DFT results

According to PET-OMat-S (machine-learned potential), Sn2SeTe [P4/mmm] has a ΔHf of -0.34 eV/atom.